First-principles data

- Ti (P63/mmc), La on Ti's site at the top of the slip by 1/3[-12-10] on (10-10): PBEsol on r²SCAN geometries (remark: not checked against measurements) segregation energy at the site closest to the fault plane (negative = bound) -0.481 eV, segregation energy at the lowest-energy site near the fault (negative = bound) -0.491 eV